DFT results

We ran DSH on Ca₂MgS₂Te [Immm, orthorhombic] and found that its E_onset (α = 10 μm⁻¹) is 4.370 eV, its optical reflectivity at a wavelength of 589 nm is 16.16 %, its n(589 nm) is 2.344, its extinction coefficient k at 589 nm is 0.000, its n(193 nm) is 2.711 and its extinction coefficient k at 193 nm is 1.532.

We ran HSE06+D3(BJ) on BSe [R3̄m, rhombohedral] and found that its E_onset (α = 10 μm⁻¹) is 4.186 eV, its optical reflectivity at a wavelength of 589 nm is 20.86 %, its n(589 nm) is 2.682, its extinction coefficient k at 589 nm is 0.000, its n(193 nm) is 3.803 and its extinction coefficient k at 193 nm is 1.778.

We ran GW (G0W0@HSE06) on ordered CuAl₀.₅Ga₀.₅Br₄ [C2, monoclinic] and found that its E_onset (α = 10 μm⁻¹) is 4.853 eV, its optical reflectivity at a wavelength of 589 nm is 9.664 %, its n(589 nm) is 1.902, its extinction coefficient k at 589 nm is 0.000, its n(193 nm) is 2.346 and its extinction coefficient k at 193 nm is 0.150.

We ran HLE17 on Pb substituting for Mo (site 1 of 2) in beta-MgMoO4 [C2/m] (1 in 4) and found that its E_onset (α = 10 μm⁻¹) is 3.746 eV, its optical reflectivity at a wavelength of 589 nm is 13.26 %, its n(589 nm) is 2.145, its extinction coefficient k at 589 nm is 0.015, its n(193 nm) is 1.879 and its extinction coefficient k at 193 nm is 0.756.

When Cd₂NbO₇Ta [Cm, monoclinic] is calculated with HSE06 hybrid DFT, the E_onset (α = 10 μm⁻¹) is 5.250 eV, the optical reflectivity at a wavelength of 589 nm is 10.12 %, the n(589 nm) is 1.933, the extinction coefficient k at 589 nm is 0.000, the n(193 nm) is 2.391 and the extinction coefficient k at 193 nm is 0.661.

When ZrTiO4 [Pmc21] is calculated with HSE06 hybrid DFT, the E_onset (α = 10 μm⁻¹) is 4.993 eV, the optical reflectivity at a wavelength of 589 nm is 12.50 %, the n(589 nm) is 2.094, the extinction coefficient k at 589 nm is 0.000, the n(193 nm) is 2.308 and the extinction coefficient k at 193 nm is 0.995. As measured, ZrTiO4 (Pbcn) has a refractive index of 2.2 (film, at 500 nm).

When ordered CuAl₀.₅In₀.₅S₂ [C2, monoclinic] is calculated with r2SCAN meta-GGA, the E_onset (α = 10 μm⁻¹) is 2.333 eV, the optical reflectivity at a wavelength of 589 nm is 25.14 %, the n(589 nm) is 2.996, the extinction coefficient k at 589 nm is 0.198, the n(193 nm) is 2.186 and the extinction coefficient k at 193 nm is 1.385.

We ran r2SCAN+D3(BJ) on ordered AlTe₀.₂₅Se₀.₂₅S₀.₅ [Cm, monoclinic] and found that its E_onset (α = 10 μm⁻¹) is 2.959 eV, its optical reflectivity at a wavelength of 589 nm is 22.81 %, its n(589 nm) is 2.828, its extinction coefficient k at 589 nm is 0.019, its n(193 nm) is 2.069 and its extinction coefficient k at 193 nm is 2.466.